Calculated properties

GFN1-xTB (tight binding) predicts that rutile TiO2 [P42/mnm] (+3% uniaxial strain along [001]) has a calculated lowest direct bandgap of 1.429 eV. As measured, unstrained TiO2 (rutile, P42/mnm) has a smallest direct gap of 3.2 eV.
PBE+D3(BJ) gives RbP$_{2}$BiSe$_{6}$ [P2$_{1}$, No. 4] a calculated lowest direct bandgap of 1.946 eV.